Computed values

Crystal, System, Method, Remark, Result
N dopant at the O site of amorphous In-Ga-O with cation ratio In:Ga = 2:1, "on the site of a host O formerly bound to In (2.14 Å), In (2.16 Å), In (2.20 Å) and In (2.38 Å)", HSE06 (relaxed in HSE06), "a learned potential made the glass; not checked against measurements, and a related check on crystals missed; one site in one model", effective correlation energy U_eff -0.72 eV
adsorbate-free Rh (111) facet, "N atom (bonded to 2 C and Si, and to Rh of the surface; one of 2 alike) of intact adsorbed SiMe2(NMe2)2, areal coverage of 1.01 per square nanometer", PBEsol ΔSCF on r2SCAN+rVV10 geometries, not checked against measurements, work-function-corrected N 1s BE shift (adsorbate-free surface Φ added) relative to N bonded to 2 C and Si in gas-phase Me2Si(NMe2)2 1.17 eV
the gas-phase reaction AlI3 → AlI2 + I, -, r2SCAN+rVV10//PBE0-D3(BJ), not checked against measurements, enthalpy of reaction at 298 K 310.4 kJ mol⁻¹
"(OH + H)/Si(100)-(2×1) (1 OH and 1 H per dimer, all OH on the same side of the row)", "inhibitor layer of (dimethylamino)trimethylsilane (bound by SiMe3(NMe2) + H* → SiC3H9* + C2H7N), 1.18 nm² of surface per supercell", optB88-vdW//r2SCAN+rVV10, r2SCAN+rVV10 missed its lab check on layers' densities and losses, mean reaction energy of the molecules added between 0 and 0.8 per nm² -1.02 eV; mean reaction energy of the molecules added between 0.8 and 1.7 per nm² -1.12 eV; mean reaction energy of the molecules added between 1.7 and 2.5 per nm² -0.83 eV; mean reaction energy of the molecules added between 2.5 and 3.4 per nm² -0.90 eV
"Si(OSiH3)3-GeH3 + OH⁻(aq) (Si–Ge cleavage, cluster model of SiGe under native oxide)", "1 M etchant, 3 more waters treated explicitly, associative channel", LC-ωPBE-D3(BJ)/SMD//B3LYP-D4, this method missed its lab check, "ΔG(separated reactants → reactant complex) at 25 °C 38.3 kJ mol⁻¹; ΔG‡(TS1) vs. separated reactants (Si–O formation, 25 °C) 52.0 kJ mol⁻¹; Gibbs free energy of the first intermediate (adduct) relative to the separated reactants at 25 °C 7.9 kJ mol⁻¹; free energy of the second transition state (Si–Ge bond breaking) relative to the isolated reactants at 25 °C 27.9 kJ mol⁻¹; relative Gibbs energy ΔG of INT2 (bond cleaved, incoming group bound to the central atom, 25 °C, separated reactants as zero) -17.4 kJ mol⁻¹; TS3 free energy referenced to the free reactants (H transfer, 25 °C) -12.6 kJ mol⁻¹"
antiparallel-stacked heterobilayer of PtS2 atop GaS with the stacking sequence AbbA CbA, "site letters run upward, cations lowercase and anions uppercase, layers constrained to equal in-plane lattice constants", rev-vdW-DF2, not checked against measurements, electrostatic potential jump from the vacuum below to the vacuum above -223.9 mV; interlayer shear mode frequency in the rigid-layer approximation 19.9 cm^-1; wavenumber of the rigid-layer breathing mode 27.7 cm^-1
"Si0.5Ge0.5(100)-(2×1), with one H on each dimer atom", "Br atom (bonded to Hf; one of 4 alike) of intact adsorbed HfBr4, coverage 0.82 per nm²", HSE06 ΔSCF on r2SCAN+rVV10 geometries, not checked against measurements; one random arrangement of the alloy, Br 3d5/2 BE shift (reference: Br attached to Hf in HfBr4 vapor) -1.80 eV
α-cristobalite SiO2(101) with 4.9 single silanols per nm², "O atom (in C4H13N2OSn; bonded to H and Sn; accepting an H bond from O, donating an H bond to O) of the adsorbed product of the step O-Sn(NMe2)3* + H2O → O-Sn(NMe2)2(OH)* + HNMe2 (earlier: Sn(NMe2)4 binds at O-H and loses NMe2 as HNMe2), coverage 0.61 per nm²", r2SCAN ΔSCF on r2SCAN+rVV10 geometries, "its lab check passed, but had no case like this; the product may have lower forms", O 1s XPS peak position on a binding-energy scale zeroed at the adsorbate-free surface's vacuum level and calibrated with one measured line 537.74 eV; XPS chemical shift of O 1s from the substrate component -0.23 eV; initial-state part of BE(O 1s) − BE(substrate O 1s) 0.16 eV; final-state component of the O 1s CLS (referenced to the substrate line) -0.39 eV